PBE+D3(BJ) run on TaVO5 (P21/m), +3.6% biaxial strain in the (001) plane, other dimensions held (remark: doubtful) finished: hole mass (harmonic mean over directions) = 2.243 m_e
PBE run on ZrHf3O8 (Pmm2), under biaxial strain of +1.2% in the (100) plane finished: hole mass (harmonic mean over directions) = 1.281 m_e, energy relative to the unstrained cell = 2.285 meV/atom, mean in-plane stress, positive in tension = 2.833 GPa
WC run on Zn4HgS5 (R3m) finished: hole mass (harmonic mean over directions) = 0.416 m_e
LDA run on Ga5AlAs6 (P31m) finished: hole mass (harmonic mean over directions) = 0.113 m_e
LDA (VWN) run on HfSSe, sheet finished: hole mass (harmonic mean over directions) = 0.184 m_e
r2SCAN run on Ti2PbSrO6 (P4/mmm), under biaxial strain of -2.4% in the (001) plane (remark: doubtful) finished: hole mass (harmonic mean over directions) = 0.745 m_e
PBE run on TaSbO5 (I4mm) (remark: doubtful) finished: hole mass (harmonic mean over directions) = 1.485 m_e
PBE run on Sc2Cl3Br3 (Pm) (remark: doubtful) finished: hole mass (harmonic mean over directions) = 0.760 m_e
PBEsol run on NbLi2AsO6 (R3), uniaxially strained by -1.5% along [0001] (remark: doubtful) finished: hole mass (harmonic mean over directions) = 3.106 m_e
r2SCAN run on Hf2PbBaO6 (I4mm) (remark: doubtful) finished: hole mass (harmonic mean over directions) = 1.147 m_e
PBEsol run on beta-quartz SiO2, +1.5% uniaxial deformation along [1-100], cell otherwise fixed (remark: doubtful) finished: hole mass (harmonic mean over directions) = 2.488 m_e
GLLB-SC run on MoWO6 (Amm2), under 6 GPa pressure (remark: doubtful) finished: hole mass (harmonic mean over directions) = 1.798 m_e
PBE run on TiSiO4 (F-43m) (remark: doubtful) finished: hole mass (harmonic mean over directions) = 1.662 m_e
mBJ run on Sn3Ge3N8 (Pm), under biaxial strain of -2.25% in the (001) plane (remark: doubtful) finished: hole mass (harmonic mean over directions) = 2.013 m_e
PBEsol run on thortveitite-type In2Ge2O7 (C2/m) finished: hole mass (harmonic mean over directions) = 1.202 m_e
PBE run on TiAl2PbO6 (Imm2) finished: hole mass (harmonic mean over directions) = 1.303 m_e
GFN1-xTB (tight binding) run on MoW3Se8 (P-6m2), uniaxially strained by +1% along [11-20] finished: hole mass (harmonic mean over directions) = 0.771 m_e, energy relative to the unstrained cell = 0.935 meV/atom, uniaxial stress, positive in tension = 1.552 GPa
LDA+U run on HfTiPb2O6 (P4/mmm), under 2 GPa pressure finished: hole mass (harmonic mean over directions) = 0.429 m_e
LDA run on BiTlCs2F6 (Fm-3m) finished: hole mass (harmonic mean over directions) = 0.316 m_e
GFN1-xTB (tight binding) run on GeSnSi4N8 (P1), uniaxially strained by -1.2% along [100] (remark: doubtful) finished: hole mass (harmonic mean over directions) = 2.509 m_e
PBEsol run on HfSn3O8 (C222), on the lattice of HfTi3O8 finished: hole mass (harmonic mean over directions) = 2.062 m_e
WC run on NaAlTe2 (I4/mcm) (remark: doubtful) finished: hole mass (harmonic mean over directions) = 0.481 m_e
rVV10 run on Mo2SSeTe2 (Cm), strained +4.5% in shear between [100] and [010] finished: hole mass (harmonic mean over directions) = 1.437 m_e, energy relative to the unstrained cell = 2.406 meV/atom, shear stress = 0.703 GPa
revPBE run on Ga3PAs2 (P3m1) finished: hole mass (harmonic mean over directions) = 0.080 m_e
PBEsol run on HfZrPb2O6 (R3m) finished: hole mass (harmonic mean over directions) = 0.832 m_e
LAK run on Ca5OTe4 (I4/mmm) finished: hole mass (harmonic mean over directions) = 0.392 m_e
PBE run on Sn3HfS4Se4, freestanding sheet (remark: doubtful: the gap is so narrow that the bands may be inverted) finished: hole mass (harmonic mean over directions) = 0.322 m_e
PBEsol run on Li2TeO4 (Cmcm) (remark: doubtful) finished: hole mass (harmonic mean over directions) = 2.427 m_e
PBE run on NbTaLi2O6 (Amm2), under biaxial strain of +3% in the (100) plane (remark: doubtful) finished: hole mass (harmonic mean over directions) = 3.810 m_e
PBE+D3(BJ) run on SnMg2SiO6 (R3) (remark: doubtful) finished: hole mass (harmonic mean over directions) = 2.116 m_e
LDA run on TiCO4 (P6_3mc) (remark: doubtful) finished: hole mass (harmonic mean over directions) = 1.528 m_e
PBEsol run on TaAlSn2O6 (P4/mmm) finished: hole mass (harmonic mean over directions) = 0.348 m_e